Calculated properties

Within PET-OMat-S (machine-learned potential), LaNiPtSi₂(100) surface in I4mm (8.3 Å film) is found to have a surface formation energy of 1.2 J m⁻².